First-principles data

DFT-LDA predicts that Zr2Ni4ZnAl (space group P-3m1) (remark: doubtful: it includes the strain energy of another functional's geometry) has a formation energy per atom of -0.55 eV per atom.